First-principles data

formula, system, theory, remark, "lg(k/s⁻¹) for the reaction starting from the adsorbed state, 250 °C"
methylated a-SiO2 (SiOCH model) with 2.8 Si-CH3 and 1.4 OH per nm², "reaction Ru(dmbd)(CO)3 → Ru(dmbd)(CO)2* + CO (Ru(dmbd)(CO)3 = tricarbonyl(2,3-dimethylbutadiene)ruthenium) at a full inhibitor layer of bis(dimethylamino)dimethylsilane (bound by SiMe2(NMe2)2 + H* → SiC4H12N* + C2H7N; 0.7 per nm²), at a gas pressure of 10 Pa, in a 1.45 nm² simulation cell", transition-state theory on HSE06-D3(BJ)//r²SCAN+rVV10, "not checked against measurements; from a constrained structure, not a true saddle; one patch of a glass that a learned potential made; the constraint may raise the top; the slab may have a lower form; the true top may be higher; with estimated vibrations", -15.1
a-Si3N4 with an areal density of 4.3 per nm² for NH2 and 4.3 per nm² for NH, "reaction [C5H7O2]* + Ti(NMe2)4 → NMe2* + [C5H7O2]Ti(NMe2)3 (Ti(NMe2)4 = tetrakis(dimethylamido)titanium) at a full inhibitor layer of acetylacetone (enol) (bound by Hacac + NH2* → C5H7O2* + NH3; 3.4 per nm²), less one molecule per cell,, at a gas pressure of 10 Pa, in a 1.16 nm² simulation cell", transition-state theory on HSE06-D3(BJ)//r²SCAN+rVV10, "not checked against measurements; from a constrained structure, not a true saddle; its edge-sharing tetrahedra may be unusually reactive; one patch of a glass that a learned potential made; the slab has a lower form; with estimated vibrations", -25.3
bare amorphous Al2O3, "reaction O-[C4H12NSi]* + HfCl4 → O-HfCl3* + [C4H12NSi]Cl* at a full inhibitor layer of (dimethylamino)trimethylsilane (bound by SiMe3(NMe2) → SiC4H12N* + CH3*; 0.9 per nm²), 1.11 nm² cell, gas at 10 Pa", transition-state theory on rev-vdW-DF2//r²SCAN+rVV10, "not checked against measurements; from a constrained structure, not a true saddle; one patch of a glass that a learned potential made; with estimated vibrations", -10.1